| Formula | System | Method | Remark | Barrier height measured from the adsorbed state [eV] | Apparent barrier (transition state vs. separated reactants) [eV] |
|---|---|---|---|---|---|
| Si(110), with one H on each top Si atom | reaction Si-H* + PCl3 → Si-Cl* + PHCl2, 1.25 nm² cell | HSE06-D3(BJ)//r2SCAN+rVV10 | r2SCAN+rVV10 missed its lab check on barriers | 1.88 | 1.46 |